Simulation summary

According to WC, Sr$_2$HfZrO$_6$ in No. 87 (remark: doubtful: it includes the strain energy of another functional's geometry) has a ΔE$_f$ of -3.4 eV atom⁻¹.